r²SCAN predicts that Zn at the Σ5 (001) twist grain boundary in fcc Ir (areal solute density 1/0.74 nm⁻²) (remark: not checked against measurements) has an energy change on moving the solute from a substitutional site in bulk Ir to its most stable site on either fracture surface of -1.19 eV.
r²SCAN predicts that interfacial W at coincident Ir(111)/w-AlN(000-1) (N-terminated) (solute coverage 1 atom per 0.77 nm², 4:3 coincidence cell, 30° rotation, AlN strained 1% and 1%) (remark: not checked against measurements; an idealized interface, with no sites tried inside the AlN; the fracture surfaces are metastable; includes a transfer of charge that parted faces wouldn't have) has a solute free-surface segregation energy, AlN fracture surface vs bulk Ir substitutional site (negative if favourable) of -0.13 eV.